niobium-doped R3m InGaZnO₄ with a dopant concentration of 3.1×10²¹ cm⁻³ (25% of the gallium sites), crystal with Ga and Zn in separate layers, periodic array of neutral dopants, at the undoped r2SCAN lattice, site symmetry m, no spin-orbit coupling by HSE06 on r2SCAN geometries (remark: this method missed its lab check; another form is close in energy, and other methods may prefer it) => increase in the optical gap ΔEg,opt (undoped host, rigid bands, equal electron density) 2.012 eV, m*_opt (undoped host, rigid bands, same electron concentration) 0.637 m_e, unscreened plasma frequency ħω_p (rigid-band model of the undoped host, same electron density) 2.58 eV
GaAs (F-43m) with Sn replacing 3.12% of the Ga atoms (6.9×10²⁰ cm⁻³), periodic array of neutral dopants, at the undoped r2SCAN lattice, no spin-orbit coupling by TASK on r2SCAN geometries (remark: the same calculation in HSE06 missed its lab check) => increase in the optical gap ΔEg,opt (undoped host, rigid bands, equal electron density) 0.728 eV, m*_opt (undoped host, rigid bands, same electron concentration) 0.209 m_e, unscreened plasma frequency ħω_p (rigid-band model of the undoped host, same electron density) 2.13 eV
Al-doped Ge (Fd-3m, 8.1×10²⁰ cm⁻³, 1.85 at.% substitutional Al), periodic array of neutral dopants, at the undoped r2SCAN lattice, no spin-orbit coupling, conduction band edge taken at L by r2SCAN (remark: the same calculation in HSE06 missed its lab check) => absorption-edge blueshift 0.653 eV, m*_opt (holes) 0.298 m_e, plasma energy Ep without background dielectric screening 1.94 eV
GaAs (F-43m) with 6.25% of the Ga atoms replaced by Mg (1.4×10²¹ cm⁻³), periodic array of neutral dopants, at the undoped r2SCAN lattice, no spin-orbit coupling by TASK on r2SCAN geometries (remark: the same calculation in HSE06 missed its lab check) => optical bandgap increase with EF lowered rigidly in the undoped host bands to give the same hole count 0.637 eV, optical mass m_opt of the pristine host in the rigid-band approximation (RBA) at equivalent hole doping 0.425 m_e, unscreened plasma energy of the undoped host in the rigid-band approximation at the same hole concentration 2.11 eV
InAs (F-43m) with Ge replacing 1.56% of the As atoms (2.8×10²⁰ cm⁻³), periodic array of neutral dopants, at the undoped r2SCAN+rVV10 lattice, no spin-orbit coupling by r2SCAN (remark: the same calculation in HSE06 missed its lab check) => absorption-edge blueshift 0.207 eV, m*_opt (holes) 0.492 m_e, plasma energy Ep without background dielectric screening 0.882 eV
GaAs (F-43m) with C on 3.12% of the As sites (6.9×10²⁰ cm⁻³), periodic array of neutral dopants, at the undoped r2SCAN lattice, no spin-orbit coupling by LAK on r2SCAN geometries (remark: the same calculation in HSE06 missed its lab check) => optical bandgap increase with EF lowered rigidly in the undoped host bands to give the same hole count 0.415 eV, optical mass m_opt of the pristine host in the rigid-band approximation (RBA) at equivalent hole doping 0.426 m_e, unscreened plasma energy of the undoped host in the rigid-band approximation at the same hole concentration 1.49 eV
silicon-doped R3m InGaZnO₄ with a dopant concentration of 3.1×10²¹ cm⁻³ (25% of the indium sites), crystal with Ga and Zn in separate layers, periodic array of neutral dopants, at the undoped r2SCAN lattice, no spin-orbit coupling by r2SCAN (remark: the same calculation in HSE06 missed its lab check) => increase in the optical gap ΔEg,opt (undoped host, rigid bands, equal electron density) 1.984 eV, m*_opt (undoped host, rigid bands, same electron concentration) 0.659 m_e, unscreened plasma frequency ħω_p (rigid-band model of the undoped host, same electron density) 2.53 eV
InAs (F-43m) with Si on 1.56% of the As sites (2.8×10²⁰ cm⁻³), periodic array of neutral dopants, at the undoped r2SCAN+rVV10 lattice, no spin-orbit coupling by TASK on r2SCAN geometries (remark: the same calculation in HSE06 missed its lab check) => absorption-edge blueshift 0.228 eV, m*_opt (holes) 0.467 m_e, plasma energy Ep without background dielectric screening 0.906 eV
InAs (F-43m) with 6.25% of the In atoms replaced by Cd (1.1×10²¹ cm⁻³), periodic array of neutral dopants, at the undoped r2SCAN+rVV10 lattice, no spin-orbit coupling by LAK on r2SCAN geometries (remark: the same calculation in HSE06 missed its lab check) => optical bandgap increase with EF lowered rigidly in the undoped host bands to give the same hole count 0.534 eV, optical mass m_opt of the pristine host in the rigid-band approximation (RBA) at equivalent hole doping 0.516 m_e, unscreened plasma energy of the undoped host in the rigid-band approximation at the same hole concentration 1.72 eV
In-doped Ge (Fd-3m, 8.1×10²⁰ cm⁻³, 1.85 at.% substitutional In), periodic array of neutral dopants, at the undoped r2SCAN lattice, no spin-orbit coupling, conduction band edge taken at L by r2SCAN (remark: the same calculation in HSE06 missed its lab check) => absorption-edge blueshift 0.567 eV, m*_opt (holes) 0.295 m_e, plasma energy Ep without background dielectric screening 1.95 eV
InAs (F-43m) with C replacing 1.56% of the As atoms (2.8×10²⁰ cm⁻³), periodic array of neutral dopants, at the undoped r2SCAN+rVV10 lattice, no spin-orbit coupling by LAK on r2SCAN geometries (remark: the same calculation in HSE06 missed its lab check) => absorption-edge blueshift 0.182 eV, m*_opt (holes) 0.491 m_e, plasma energy Ep without background dielectric screening 0.883 eV
Ga-doped Ge (Fd-3m, 6.8×10²⁰ cm⁻³, 1.56 at.% substitutional Ga), periodic array of neutral dopants, at the undoped r2SCAN lattice, no spin-orbit coupling, conduction band edge taken at L by HSE06 on r2SCAN geometries (remark: this method missed its lab check) => optical bandgap increase with EF lowered rigidly in the undoped host bands to give the same hole count 0.598 eV, optical mass m_opt of the pristine host in the rigid-band approximation (RBA) at equivalent hole doping 0.291 m_e, unscreened plasma energy of the undoped host in the rigid-band approximation at the same hole concentration 1.80 eV
InGaZnO4 (R3m) with Si on 25% of the Zn sites (3.1×10²¹ cm⁻³), crystal with Ga and Zn in separate layers, periodic array of neutral dopants, at the undoped r2SCAN lattice, no spin-orbit coupling by r2SCAN (remark: the same calculation in HSE06 missed its lab check) => increase in the optical gap ΔEg,opt (undoped host, rigid bands, equal electron density) 2.686 eV, m*_opt (undoped host, rigid bands, same electron concentration) 0.797 m_e, unscreened plasma frequency ħω_p (rigid-band model of the undoped host, same electron density) 3.26 eV
niobium-doped SnO₂ (space group P42/mnm) with 4.17% of the tin substituted (1.1×10²¹ dopant atoms/cm³), periodic array of neutral dopants, at the undoped r2SCAN lattice, no spin-orbit coupling by r2SCAN (remark: the same calculation in HSE06 missed its lab check; dopant states pin the Fermi level, so the carrier count is an estimate) => increase in the optical gap ΔEg,opt (undoped host, rigid bands, equal electron density) 0.755 eV, m*_opt (undoped host, rigid bands, same electron concentration) 0.310 m_e, unscreened plasma frequency ħω_p (rigid-band model of the undoped host, same electron density) 1.22 eV
hexagonal ZnO (P63mc) in which Ge substitutes for 2.08% of the Zn (dopant concentration 8.8×10²⁰ cm⁻³), periodic array of neutral dopants, at the undoped r2SCAN lattice, no spin-orbit coupling by r2SCAN (remark: the same calculation in HSE06 missed its lab check) => increase in the optical gap ΔEg,opt (undoped host, rigid bands, equal electron density) 1.648 eV, m*_opt (undoped host, rigid bands, same electron concentration) 0.523 m_e, unscreened plasma frequency ħω_p (rigid-band model of the undoped host, same electron density) 2.16 eV
GaN (P63mc) with Be on 2.08% of the Ga sites (9.2×10²⁰ cm⁻³), periodic array of neutral dopants, at the undoped r2SCAN lattice, no spin-orbit coupling by r2SCAN (remark: the same calculation in HSE06 missed its lab check) => optical bandgap increase with EF lowered rigidly in the undoped host bands to give the same hole count 0.229 eV, optical mass m_opt of the pristine host in the rigid-band approximation (RBA) at equivalent hole doping 1.46 m_e, unscreened plasma energy of the undoped host in the rigid-band approximation at the same hole concentration 0.931 eV
GaAs (F-43m) with S replacing 3.7% of the As atoms (8.1×10²⁰ cm⁻³), periodic array of neutral dopants, at the undoped r2SCAN lattice, no spin-orbit coupling by r2SCAN (remark: the same calculation in HSE06 missed its lab check; the sampled k-points may miss some valleys) => blue shift of the absorption edge of the undoped host at the same electron concentration in jellium 0.814 eV, optical effective mass of the undoped host with the same number of electrons added in a jellium background 0.204 m_e, unscreened plasma energy Ep of the undoped host with an equal conduction-electron density on a uniform positive background 2.35 eV
InAs (F-43m) with Te replacing 3.12% of the As atoms (5.6×10²⁰ cm⁻³), periodic array of neutral dopants, at the undoped r2SCAN+rVV10 lattice, no spin-orbit coupling by r2SCAN (remark: the same calculation in HSE06 missed its lab check; the sampled k-points may miss some valleys) => blue shift of the absorption edge of the undoped host at the same electron concentration in jellium 1.417 eV, optical effective mass of the undoped host with the same number of electrons added in a jellium background 0.237 m_e, unscreened plasma energy Ep of the undoped host with an equal conduction-electron density on a uniform positive background 1.80 eV
Ga-doped Ge (Fd-3m, 8.1×10²⁰ cm⁻³, 1.85 at.% substitutional Ga), periodic array of neutral dopants, at the undoped r2SCAN lattice, no spin-orbit coupling, conduction band edge taken at L by r2SCAN (remark: the same calculation in HSE06 missed its lab check) => absorption-edge blueshift 0.636 eV, m*_opt (holes) 0.293 m_e, plasma energy Ep without background dielectric screening 1.95 eV
In-doped Ge (Fd-3m, 3.4×10²⁰ cm⁻³, 0.781 at.% substitutional In), periodic array of neutral dopants, at the undoped r2SCAN lattice, no spin-orbit coupling, conduction band edge taken at L by TASK on r2SCAN geometries (remark: the same calculation in HSE06 missed its lab check) => optical bandgap increase with EF lowered rigidly in the undoped host bands to give the same hole count 0.450 eV, optical mass m_opt of the pristine host in the rigid-band approximation (RBA) at equivalent hole doping 0.249 m_e, unscreened plasma energy of the undoped host in the rigid-band approximation at the same hole concentration 1.38 eV
In2O3 (Ia-3) with Sn on 3.12% of the In sites (9.5×10²⁰ cm⁻³), periodic array of neutral dopants, site beside 6 O, at the undoped r2SCAN lattice, site symmetry -3, no spin-orbit coupling by TASK on r2SCAN geometries (remark: the same calculation in HSE06 missed its lab check; another form is close in energy, and other methods may prefer it) => increase in the optical gap ΔEg,opt (undoped host, rigid bands, equal electron density) 1.128 eV, m*_opt (undoped host, rigid bands, same electron concentration) 0.397 m_e, unscreened plasma frequency ħω_p (rigid-band model of the undoped host, same electron density) 1.82 eV
GaN (P63mc) with Mg on 2.08% of the Ga sites (9.2×10²⁰ cm⁻³), periodic array of neutral dopants, at the undoped r2SCAN lattice, no spin-orbit coupling by LAK on r2SCAN geometries (remark: the same calculation in HSE06 missed its lab check) => absorption-edge blueshift 0.243 eV, m*_opt (holes) 1.58 m_e, plasma energy Ep without background dielectric screening 0.895 eV
InAs (F-43m) with Sn replacing 3.12% of the In atoms (5.6×10²⁰ cm⁻³), periodic array of neutral dopants, at the undoped r2SCAN+rVV10 lattice, no spin-orbit coupling by r2SCAN (remark: the same calculation in HSE06 missed its lab check) => increase in the optical gap ΔEg,opt (undoped host, rigid bands, equal electron density) 1.426 eV, m*_opt (undoped host, rigid bands, same electron concentration) 0.237 m_e, unscreened plasma frequency ħω_p (rigid-band model of the undoped host, same electron density) 1.80 eV
InP (F-43m) with Be replacing 3.12% of the In atoms (6.1×10²⁰ cm⁻³), periodic array of neutral dopants, at the undoped r2SCAN+rVV10 lattice, no spin-orbit coupling by HSE06 on r2SCAN geometries (remark: this method missed its lab check) => optical bandgap increase with EF lowered rigidly in the undoped host bands to give the same hole count 0.337 eV, optical mass m_opt of the pristine host in the rigid-band approximation (RBA) at equivalent hole doping 0.496 m_e, unscreened plasma energy of the undoped host in the rigid-band approximation at the same hole concentration 1.31 eV
In2O3 (Ia-3) with Cl on 2.08% of the O sites (9.5×10²⁰ cm⁻³), periodic array of neutral dopants, at the undoped r2SCAN lattice, no spin-orbit coupling by HSE06 on r2SCAN geometries (remark: this method missed its lab check) => increase in the optical gap ΔEg,opt (undoped host, rigid bands, equal electron density) 1.213 eV, m*_opt (undoped host, rigid bands, same electron concentration) 0.375 m_e, unscreened plasma frequency ħω_p (rigid-band model of the undoped host, same electron density) 1.87 eV
GaN:S (P63mc, [S] = 1.2×10²¹ cm⁻³, 2.78% of N sites), periodic array of neutral dopants, at the undoped r2SCAN lattice, no spin-orbit coupling by HSE06 on r2SCAN geometries (remark: this method missed its lab check) => increase in the optical gap ΔEg,opt (undoped host, rigid bands, equal electron density) 1.528 eV, m*_opt (undoped host, rigid bands, same electron concentration) 0.446 m_e, unscreened plasma frequency ħω_p (rigid-band model of the undoped host, same electron density) 1.94 eV
ZnO:H (P63mc, [H] = 2.6×10²¹ cm⁻³, 6.25% of O sites), periodic array of neutral dopants, at the undoped r2SCAN lattice, site symmetry 3m, no spin-orbit coupling by HSE06 on r2SCAN geometries (remark: this method missed its lab check; another form is close in energy, and other methods may prefer it) => increase in the optical gap ΔEg,opt (undoped host, rigid bands, equal electron density) 1.999 eV, m*_opt (undoped host, rigid bands, same electron concentration) 0.550 m_e, unscreened plasma frequency ħω_p (rigid-band model of the undoped host, same electron density) 2.57 eV
InP (F-43m) with Mg replacing 1.56% of the In atoms (3.1×10²⁰ cm⁻³), periodic array of neutral dopants, at the undoped r2SCAN+rVV10 lattice, no spin-orbit coupling by LAK on r2SCAN geometries (remark: the same calculation in HSE06 missed its lab check) => absorption-edge blueshift 0.219 eV, m*_opt (holes) 0.553 m_e, plasma energy Ep without background dielectric screening 0.874 eV
β-Ga2O3 (C2/m) with Sn on 2.5% of the Ga sites (9.5×10²⁰ cm⁻³), periodic array of neutral dopants, site beside 6 O, at the undoped r2SCAN lattice, no spin-orbit coupling by r2SCAN (remark: the same calculation in HSE06 missed its lab check) => increase in the optical gap ΔEg,opt (undoped host, rigid bands, equal electron density) 1.048 eV, m*_opt (undoped host, rigid bands, same electron concentration) 0.426 m_e, unscreened plasma frequency ħω_p (rigid-band model of the undoped host, same electron density) 1.76 eV
β-Ga2O3 (C2/m) with Si on 8.33% of the Ga sites (3.2×10²¹ cm⁻³), periodic array of neutral dopants, site beside 4 O, at the undoped r2SCAN lattice, no spin-orbit coupling by LAK on r2SCAN geometries (remark: the same calculation in HSE06 missed its lab check) => increase in the optical gap ΔEg,opt (undoped host, rigid bands, equal electron density) 1.893 eV, m*_opt (undoped host, rigid bands, same electron concentration) 0.587 m_e, unscreened plasma frequency ħω_p (rigid-band model of the undoped host, same electron density) 2.73 eV
silicon-doped R3m InGaZnO₄ with a dopant concentration of 1.4×10²¹ cm⁻³ (11.1% of the zinc sites), crystal with Ga and Zn in separate layers, periodic array of neutral dopants, at the undoped r2SCAN lattice, no spin-orbit coupling by LAK on r2SCAN geometries (remark: the same calculation in HSE06 missed its lab check) => increase in the optical gap ΔEg,opt (undoped host, rigid bands, equal electron density) 1.854 eV, m*_opt (undoped host, rigid bands, same electron concentration) 0.627 m_e, unscreened plasma frequency ħω_p (rigid-band model of the undoped host, same electron density) 2.45 eV
titanium-doped R3m InGaZnO₄ with a dopant concentration of 3.1×10²¹ cm⁻³ (25% of the indium sites), crystal with Ga and Zn in separate layers, periodic array of neutral dopants, at the undoped r2SCAN lattice, no spin-orbit coupling by r2SCAN (remark: the same calculation in HSE06 missed its lab check; dopant states pin the Fermi level, so the carrier count is an estimate) => increase in the optical gap ΔEg,opt (undoped host, rigid bands, equal electron density) 0.821 eV, m*_opt (undoped host, rigid bands, same electron concentration) 0.359 m_e, unscreened plasma frequency ħω_p (rigid-band model of the undoped host, same electron density) 1.42 eV